DFT results

| Compound | Space group | System | Functional | Remark | Result |
|---|---|---|---|---|---|
| IrRh2Ni2Al5(11-20) | R3m, no. 160 | 6.2 Å film | N12 | doubtful | density of states within about 0.2 eV of the Fermi level 0.482 states/eV per atom |
| MnPdAl2 | P4/mmm | (110) surface, 6.0 Å film | r²SCAN | - | density of states within about 0.2 eV of the Fermi level 0.520 states/eV per atom; spin polarisation near the Fermi level -35.90 %; largest spin moment on one atom 3.568 μB |
| Au3Ag5(100) | I-4m2, no. 119 | 8.1 Å film | HISS | - | density of states within about 0.2 eV of the Fermi level 0.266 states/eV per atom |
| ordered SrMg0.5Zn0.5(110) | Fm-3m, no. 225 | 11.2 Å film | TM | - | density of states within about 0.2 eV of the Fermi level 0.962 states/eV per atom |
| LaRuNiAs2(100) | P4/nmm, no. 129 | 6.4 Å film | HSE | - | density of states within about 0.2 eV of the Fermi level 0.438 states/eV per atom |
| In2Te(100) | C2/m, no. 12 | 12.9 Å film | optB88-vdW | - | density of states within about 0.2 eV of the Fermi level 0.350 states/eV per atom |
| Nb3S4 | P-3m1, no. 164 | 2D slab, 2 layers | rVV10 | - | density of states within about 0.2 eV of the Fermi level 0.312 states/eV per atom |
| ZrTiCu | - | (110) slab, about 9 Å thick | v2-sregTM | - | density of states within about 0.2 eV of the Fermi level 1.321 states/eV per atom |
| HfNb2Te6 | C2/m | sheet, 2 layers | HSE06+D3(BJ) | - | density of states within about 0.2 eV of the Fermi level 0.453 states/eV per atom |
| TiPt2Ga(10-10) | P63/mmc, no. 194 | 3.6 Å film | TASK | - | density of states within about 0.2 eV of the Fermi level 0.869 states/eV per atom |
| Fe2Ir | Cmcm, no. 63 | - | GGA-PBEsol | not the ground state; doubtful | density of states within about 0.2 eV of the Fermi level 1.165 states/eV per atom; shear modulus (Hill average) 169.3 GPa; Young's modulus (Hill average) 401.3 GPa; largest spin moment on one atom 0.969 μB; Poisson's ratio (Hill average) 0.185; longitudinal speed of sound in a polycrystal 5.467 km/s |
| PtPdZn4(100) | C2/m, no. 12 | 4.1 Å film | HSE | - | density of states within about 0.2 eV of the Fermi level 0.321 states/eV per atom |